Computed values

At the r²SCAN level, Mg2Al3CrS8 [R-3m, #166] shows a mean spins with what they induce (Cr) of 3 μB.
According to r2SCAN+U, ZnMn2F6 [P4_2/mnm, #136] has a mean spins with what they induce (Mn) of 5 μB.
According to r2SCAN+U, FrFeMo2O8 [P-3, #147] has a mean spins with what they induce (Fe) of 5 μB.
According to r2SCAN+U, Li6CoBr8 [Fm-3m, #225] has a mean spins with what they induce (Co) of 3 μB.
At the r2SCAN+rVV10 level, IrH2F6 [P2_1/c, #14] shows a mean spins with what they induce (Ir) of 1 μB.
According to r2SCAN+U, BaCr(PO4)2 [P-3, #147] has a mean spins with what they induce (Cr) of 2 μB.
According to r²SCAN, PdHfF6 [P-31c] has a mean spins with what they induce (Pd) of 2 μB.
According to r²SCAN, Ca2Ag2IrO6 [C2/m, #12] has a mean spins with what they induce (Ir) of 3 μB.